Within r²SCAN ΔSCF on r²SCAN+rVV10 geometries, a C atom (bonded to 3 H and N; one of 2 alike) of intact adsorbed HNMe2 on bare anatase TiO2(101) (coverage 0.86 per nm²) (remark: not checked against measurements) is found to have a core-level C 1s binding-energy shift (relative to C bonded to 3 H and N in gaseous HNMe2) of -0.03 eV, an initial-state part of the C 1s shift (relative to C bonded to 3 H and N in gaseous HNMe2) of 1.32 eV and a final-state (screening) part of the C 1s shift (relative to C bonded to 3 H and N in gaseous HNMe2) of -1.35 eV.